Compound & Case & Functional & Remark & Initial-state ΔBE(O 1s) vs. the O mean in the defect-free film [eV] & Defect-induced initial-state shift in the O 1s binding energy of the same atom [eV] \\
\hline
a-In–Ga–Zn–O with cation ratio In:Ga:Zn = 1:3:6 & O atom (bonded to 1 Ga and 3 Zn; 3.06 Å from the defect) at an O vacancy (charge +2; the missing O was bonded to 1 In and 3 Zn; nearest metals Zn at 2.0 Å, Zn at 2.0 Å, In at 2.4 Å, Zn at 2.5 Å and Zn at 2.9 Å) & DFT (r2SCAN) & not checked against measurements; a learned potential made the glass; without the cell's charged background, about 0.2 eV higher per unit of positive charge; with the core hole its sign may differ & 0.49 & 0.13 \\
a-In–Ga–Zn–O with cation ratio In:Ga:Zn = 1:4:1 & O atom (bonded to 1 In, 2 Ga and 1 Zn; 3.97 Å from the defect) at interstitial H (charge -1; as a hydroxyl; nearest metals Ga at 2.4 Å, Zn at 2.5 Å, Ga at 2.8 Å, In at 2.8 Å and Zn at 3.0 Å) & DFT (r2SCAN) & not checked against measurements; a learned potential made the glass; metals trap two of the electrons, and in HSE06 such forms are almost never as stable as charge +1; without the cell's charged background, about 0.2 eV higher per unit of positive charge; with the core hole its sign may differ & 0.04 & -0.07 \\
amorphous In-Ga mixed oxide with a molar In-to-Ga ratio of 1:1 & O atom (bonded to 1 In and 2 Ga; 2.75 Å from the defect) at interstitial H (charge +1; as a hydroxyl; nearest metals Ga at 2.5 Å, In at 2.6 Å, Ga at 2.6 Å, Ga at 2.7 Å and In at 2.8 Å) & DFT (r2SCAN) & not checked against measurements; a learned potential made the glass; includes a lasting rearrangement of the glass; without the cell's charged background, about 0.2 eV higher per unit of positive charge; with the core hole its sign may differ & 0.15 & 0.21 \\
amorphous In-Zn oxide (In:Zn = 2:1) & O atom (bonded to 4 In; 3.21 Å from the defect) at an O vacancy holding one H (charge +1; as H on metal; the missing O was bonded to 2 In and 1 Zn; nearest metals Zn at 1.8 Å, In at 2.1 Å, In at 2.6 Å, In at 3.7 Å and Zn at 3.8 Å) & DFT (r2SCAN) & not checked against measurements; a learned potential made the glass; includes a lasting rearrangement of the glass; without the cell's charged background, about 0.2 eV higher per unit of positive charge; with the core hole its sign may differ & -0.06 & 0.20 \\
amorphous In-Ga-Zn oxide (In:Ga:Zn = 3:1:1) & O atom (bonded to 1 In and 2 Zn; 3.22 Å from the defect) at interstitial H (charge -1; as H on metal; nearest metals In at 1.9 Å, In at 1.9 Å, Ga at 3.2 Å, Ga at 3.3 Å and Ga at 3.3 Å) & DFT (r2SCAN) & not checked against measurements; a learned potential made the glass; usually not the lowest form at this charge; without the cell's charged background, about 0.2 eV higher per unit of positive charge; with the core hole its sign may differ & -0.75 & -0.14 \\
amorphous In-Ga oxide (In:Ga = 1:5) & O atom (of a hydroxyl; neighbours Ga at 1.97 Å (which has 5 O), Ga at 2.09 Å (5 O), Ga at 2.25 Å (5 O); H at 0.964 Å; 0.96 Å from the defect) at interstitial H (charge -1; as a hydroxyl; nearest metals Ga at 2.6 Å, Ga at 2.6 Å, Ga at 2.8 Å, Ga at 2.8 Å and In at 3.0 Å) & DFT (r2SCAN) & not checked against measurements; a learned potential made the glass; the structure isn't a minimum in HSE06; metals trap two of the electrons, and in HSE06 such forms are almost never as stable as charge +1; includes a lasting rearrangement of the glass; without the cell's charged background, about 0.2 eV higher per unit of positive charge; with the core hole its sign may differ & 0.94 & 1.60 \\
a-In–Ga–Zn–O with cation ratio In:Ga:Zn = 1:2:1 & O atom (bonded to 2 Ga and 1 Zn; 2.85 Å from the defect) at an O vacancy (charge +2; the missing O was bonded to 1 In and 3 Ga; nearest metals In at 2.0 Å, Ga at 2.3 Å, Ga at 2.3 Å, Ga at 2.6 Å and Ga at 3.4 Å) & DFT (r2SCAN) & not checked against measurements; a learned potential made the glass; includes a lasting rearrangement of the glass; without the cell's charged background, about 0.2 eV higher per unit of positive charge; with the core hole its sign may differ & 0.45 & -0.01 \\
a-In–Ga–Zn–O with cation ratio In:Ga:Zn = 10:1:1 & O atom (bonded to 3 In and 1 Ga; 2.75 Å from the defect) at an O vacancy with one H 2.5 Å away (charge -1; as H on metal; the missing O was bonded to 3 In and 1 Ga; the metals nearest to the vacant site are Ga at 1.6 Å, In at 2.1 Å, In at 2.2 Å, In at 2.4 Å and In at 3.6 Å) & DFT (r2SCAN) & not checked against measurements; a learned potential made the glass; the structure isn't a minimum in HSE06; metals trap two of the electrons, and in HSE06 such forms are almost never as stable as charge +1; without the cell's charged background, about 0.2 eV higher per unit of positive charge; with the core hole its sign may differ & 0.22 & 0.16 \\
amorphous In$_{2}$O$_{3}$ (a-In$_{2}$O$_{3}$) & O atom (bonded to 3 In; to 4 In without the defect; 1.90 Å from the defect) at an O vacancy (charge 0; the missing O was bonded to 3 In; nearest metals In at 1.9 Å, In at 2.0 Å, In at 2.3 Å, In at 2.5 Å and In at 3.4 Å) & DFT (r2SCAN) & not checked against measurements; a learned potential made the glass; it may ionize in a larger cell; includes a lasting rearrangement of the glass; with the core hole its sign may differ & 0.06 & 0.31 \\
amorphous In-Zn oxide (In:Zn = 1:2) & O atom (bonded to 2 In and 2 Zn; 2.29 Å from the defect) at interstitial H (charge +1; as a hydroxyl; nearest metals Zn at 2.4 Å, Zn at 2.4 Å, Zn at 2.5 Å, Zn at 2.6 Å and In at 2.8 Å) & DFT (r2SCAN) & not checked against measurements; a learned potential made the glass; without the cell's charged background, about 0.2 eV higher per unit of positive charge; with the core hole its sign may differ & 0.24 & 0.07 \\
amorphous InGaZnO$_{4}$ (a-InGaZnO$_{4}$) & O atom (bonded to 2 Ga and 1 Zn; 3.98 Å from the defect) at an O vacancy holding one H (charge -1; as H on metal; the missing O was bonded to 2 In and 2 Zn; nearest metals Zn at 1.8 Å, Zn at 2.0 Å, In at 2.1 Å, In at 2.6 Å and Zn at 3.8 Å) & DFT (r2SCAN) & not checked against measurements; a learned potential made the glass; it may ionize in a larger cell; metals trap two of the electrons, and in HSE06 such forms are almost never as stable as charge +1; without the cell's charged background, about 0.2 eV higher per unit of positive charge; with the core hole its sign may differ & 0.18 & 0.08 \\
a-In–Ga–Zn–O with cation ratio In:Ga:Zn = 2:1:3 & O atom (bonded to 2 In and 2 Zn; to 1 In and 2 Zn without the defect; 3.24 Å from the defect) at an O vacancy (charge +2; the missing O was bonded to 3 In and 1 Zn; nearest metals In at 2.1 Å, In at 2.4 Å, In at 2.7 Å, Zn at 2.8 Å and Zn at 3.4 Å) & DFT (r2SCAN) & not checked against measurements; a learned potential made the glass; includes a lasting rearrangement of the glass; without the cell's charged background, about 0.2 eV higher per unit of positive charge; with the core hole its sign may differ & 0.19 & 0.60 \\
amorphous In-Ga mixed oxide with a molar In-to-Ga ratio of 3:1 & O atom (neighbours In at 2.02 Å (which has 4 O), In at 2.10 Å (5 O), In at 2.12 Å (6 O); 3.16 Å from the defect) at an O vacancy (charge +2; the missing O was bonded to 2 In and 1 Ga; nearest metals Ga at 2.1 Å, In at 2.5 Å, In at 2.7 Å, In at 3.1 Å and In at 3.2 Å) & DFT (r2SCAN) & not checked against measurements; a learned potential made the glass; without the cell's charged background, about 0.2 eV higher per unit of positive charge; with the core hole its sign may differ & -0.32 & -0.73 \\
a-In–Ga–Zn–O with cation ratio In:Ga:Zn = 1:3:2 & O atom (bonded to 1 In and 2 Ga; 3.61 Å from the defect) at interstitial H (charge +1; as a hydroxyl; nearest metals Zn at 2.2 Å, Zn at 2.4 Å, In at 2.6 Å, Zn at 2.6 Å and Ga at 2.9 Å) & DFT (r2SCAN) & not checked against measurements; a learned potential made the glass; without the cell's charged background, about 0.2 eV higher per unit of positive charge; with the core hole its sign may differ & -0.10 & -0.08 \\
amorphous In-Zn mixed oxide with a molar In-to-Zn ratio of 1:3 & O atom (bonded to 4 Zn; 2.80 Å from the defect) at interstitial H (charge +1; as a hydroxyl; nearest metals Zn at 2.3 Å, Zn at 2.5 Å, Zn at 2.5 Å, Zn at 2.5 Å and In at 2.6 Å) & DFT (r2SCAN) & not checked against measurements; a learned potential made the glass; without the cell's charged background, about 0.2 eV higher per unit of positive charge; with the core hole its sign may differ & 0.38 & 0.18 \\
amorphous Ga-Zn mixed oxide with a molar Ga-to-Zn ratio of 2:1 & O atom (bonded to 3 Ga and 1 Zn; 3.40 Å from the defect) at an O vacancy (charge +2; the missing O was bonded to 2 Ga and 2 Zn; nearest metals Ga at 2.2 Å, Zn at 2.4 Å, Ga at 2.4 Å, Zn at 2.7 Å and Zn at 2.8 Å) & DFT (r2SCAN) & not checked against measurements; a learned potential made the glass; without the cell's charged background, about 0.2 eV higher per unit of positive charge; with the core hole its sign may differ & 0.00 & 0.16 \\
amorphous In-Ga mixed oxide with a molar In-to-Ga ratio of 2:1 & O atom (bonded to 1 In and 2 Ga; 3.05 Å from the defect) at interstitial H (charge -1; as a hydroxyl; nearest metals In at 2.5 Å, In at 2.7 Å, In at 2.7 Å, In at 2.7 Å and In at 2.8 Å) & DFT (r2SCAN) & not checked against measurements; a learned potential made the glass; metals trap two of the electrons, and in HSE06 such forms are almost never as stable as charge +1; includes a lasting rearrangement of the glass; without the cell's charged background, about 0.2 eV higher per unit of positive charge; with the core hole its sign may differ & 0.46 & 0.09 \\
a-In–Ga–Zn–O with cation ratio In:Ga:Zn = 2:3:1 & O atom (bonded to 1 In, 1 Ga and 1 Zn; 2.73 Å from the defect) at an O vacancy (charge +2; the missing O was bonded to 2 In and 1 Ga; nearest metals In at 1.7 Å, Ga at 2.1 Å, In at 2.5 Å, Ga at 2.8 Å and Zn at 3.0 Å) & DFT (r2SCAN) & not checked against measurements; a learned potential made the glass; includes a lasting rearrangement of the glass; without the cell's charged background, about 0.2 eV higher per unit of positive charge; with the core hole its sign may differ & 0.03 & 0.38 \\
a-In–Ga–Zn–O with cation ratio In:Ga:Zn = 3:2:1 & O atom (bonded to 3 In; 3.84 Å from the defect) at interstitial H (charge -1; as a hydroxyl; nearest metals Ga at 2.3 Å, In at 2.3 Å, In at 2.6 Å, In at 2.9 Å and Ga at 2.9 Å) & DFT (r2SCAN) & not checked against measurements; a learned potential made the glass; it may ionize in a larger cell; metals trap two of the electrons, and in HSE06 such forms are almost never as stable as charge +1; without the cell's charged background, about 0.2 eV higher per unit of positive charge; with the core hole its sign may differ & -0.48 & -0.19 \\
amorphous In-Ga-Zn oxide (In:Ga:Zn = 3:1:2) & O atom (bonded to 2 Ga and 2 Zn; 3.19 Å from the defect) at an O vacancy holding two H (charge 0; as two H on metals; the missing O was bonded to 2 In, 1 Ga and 1 Zn; nearest metals In at 2.0 Å, In at 2.2 Å, Ga at 2.3 Å, Zn at 2.8 Å and Ga at 3.3 Å) & DFT (r2SCAN) & not checked against measurements; a learned potential made the glass; includes a lasting rearrangement of the glass; with the core hole its sign may differ & 0.42 & -0.02 \\
amorphous In-Zn mixed oxide with a molar In-to-Zn ratio of 5:1 & O atom (bonded to 3 In; to 2 In and 1 Zn without the defect; 3.43 Å from the defect) at an O vacancy (charge +2; the missing O was bonded to 4 In; nearest metals In at 1.8 Å, In at 2.4 Å, In at 2.9 Å, In at 3.0 Å and Zn at 3.2 Å) & DFT (r2SCAN) & not checked against measurements; a learned potential made the glass; without the cell's charged background, about 0.2 eV higher per unit of positive charge; with the core hole its sign may differ & 0.30 & 0.42 \\
amorphous Ga-Zn mixed oxide with a molar Ga-to-Zn ratio of 5:1 & O atom (bonded to 2 Ga and 1 Zn; 3.51 Å from the defect) at an O vacancy (charge +2; the missing O was bonded to 2 Ga and 1 Zn; nearest metals Ga at 1.8 Å, Zn at 2.4 Å, Ga at 2.5 Å, Ga at 3.2 Å and Ga at 3.5 Å) & DFT (r2SCAN) & not checked against measurements; a learned potential made the glass; without the cell's charged background, about 0.2 eV higher per unit of positive charge; with the core hole its sign may differ & -0.21 & -0.15 \\
amorphous Ga-Zn mixed oxide with a molar Ga-to-Zn ratio of 1:1 & O atom (bonded to 3 Ga; 2.78 Å from the defect) at an O vacancy holding two H (charge +2; as one H on metal and a hydroxyl; the missing O was bonded to 2 Ga and 1 Zn; nearest metals Ga at 1.5 Å, Zn at 2.4 Å, Ga at 2.5 Å, Zn at 3.1 Å and Zn at 3.3 Å) & DFT (r2SCAN) & not checked against measurements; a learned potential made the glass; without the cell's charged background, about 0.2 eV higher per unit of positive charge; with the core hole its sign may differ & 0.25 & 0.09 \\
amorphous In-Zn mixed oxide with a molar In-to-Zn ratio of 1:5 & O atom (bonded to 1 In and 3 Zn; 3.13 Å from the defect) at an O vacancy (charge 0; the missing O was bonded to 4 Zn; nearest metals Zn at 1.7 Å, Zn at 1.7 Å, Zn at 1.8 Å, Zn at 2.4 Å and Zn at 3.2 Å) & DFT (r2SCAN) & not checked against measurements; a learned potential made the glass; with the core hole its sign may differ & 0.06 & 0.14 \\
amorphous Ga-Zn mixed oxide with a molar Ga-to-Zn ratio of 1:2 & O atom (bonded to 3 Ga; 3.31 Å from the defect) at interstitial H (charge -1; as a hydroxyl; nearest metals Ga at 2.3 Å, Ga at 2.5 Å, Ga at 2.5 Å, Zn at 3.0 Å and Zn at 3.5 Å) & DFT (r2SCAN) & not checked against measurements; a learned potential made the glass; metals trap two of the electrons, and in HSE06 such forms are almost never as stable as charge +1; without the cell's charged background, about 0.2 eV higher per unit of positive charge; with the core hole its sign may differ & 0.19 & -0.14 \\
amorphous In-Ga-Zn oxide (In:Ga:Zn = 5:1:6) & O atom (bonded to 2 In and 2 Zn; 3.25 Å from the defect) at an O vacancy (charge 0; the missing O was bonded to 1 In, 1 Ga and 2 Zn; nearest metals Ga at 1.4 Å, Zn at 1.6 Å, Zn at 1.7 Å, In at 2.7 Å and Zn at 3.3 Å) & DFT (r2SCAN) & not checked against measurements; a learned potential made the glass; with the core hole its sign may differ & -0.19 & 0.05 \\
amorphous In-Ga-Zn oxide (In:Ga:Zn = 4:1:1) & O atom (bonded to 4 In; 3.06 Å from the defect) at an O vacancy (charge +2; the missing O was bonded to 3 In and 1 Ga; nearest metals Ga at 2.3 Å, In at 2.6 Å, In at 2.6 Å, In at 2.6 Å and Zn at 2.7 Å) & DFT (r2SCAN) & not checked against measurements; a learned potential made the glass; without the cell's charged background, about 0.2 eV higher per unit of positive charge; with the core hole its sign may differ & 0.04 & 0.20 \\
a-In–Ga–Zn–O with cation ratio In:Ga:Zn = 2:1:2 & O atom (bonded to 1 In, 1 Ga and 2 Zn; 2.91 Å from the defect) at interstitial H (charge -1; as H on metal; nearest metals In at 1.8 Å, Zn at 1.9 Å, Ga at 2.7 Å, Zn at 2.8 Å and In at 3.6 Å) & DFT (r2SCAN) & not checked against measurements; a learned potential made the glass; usually not the lowest form at this charge; includes a lasting rearrangement of the glass; without the cell's charged background, about 0.2 eV higher per unit of positive charge; with the core hole its sign may differ & 0.45 & -0.04 \\
amorphous In-Ga-Zn oxide (In:Ga:Zn = 4:2:3) & O atom (bonded to 3 In and 1 Zn; 3.63 Å from the defect) at an O vacancy with one H 2.2 Å away (charge -1; as H on metal; the missing O was bonded to 2 In and 2 Ga; the metals nearest to the vacant site are In at 1.5 Å, Zn at 1.7 Å, In at 2.3 Å, Ga at 2.8 Å and Ga at 3.7 Å) & DFT (r2SCAN) & not checked against measurements; a learned potential made the glass; metals trap two of the electrons, and in HSE06 such forms are almost never as stable as charge +1; without the cell's charged background, about 0.2 eV higher per unit of positive charge; with the core hole its sign may differ & -0.09 & -0.01 \\
amorphous Ga$_{2}$O$_{3}$ (a-Ga$_{2}$O$_{3}$) & O atom (bonded to 3 Ga; 2.88 Å from the defect) at interstitial H (charge -1; as H on metal; nearest metals Ga at 1.5 Å, Ga at 2.6 Å, Ga at 3.4 Å, Ga at 3.4 Å and Ga at 3.5 Å) & DFT (r2SCAN) & not checked against measurements; a learned potential made the glass; usually not the lowest form at this charge; without the cell's charged background, about 0.2 eV higher per unit of positive charge; with the core hole its sign may differ & -0.14 & -0.02 \\
amorphous In-Ga mixed oxide with a molar In-to-Ga ratio of 1:2 & O atom (bonded to 1 In and 2 Ga; 2.97 Å from the defect) at interstitial H (charge +1; as a hydroxyl; nearest metals Ga at 2.4 Å, Ga at 2.4 Å, Ga at 3.0 Å, Ga at 3.1 Å and In at 3.4 Å) & DFT (r2SCAN) & not checked against measurements; a learned potential made the glass; without the cell's charged background, about 0.2 eV higher per unit of positive charge; with the core hole its sign may differ & 0.55 & 0.16 \\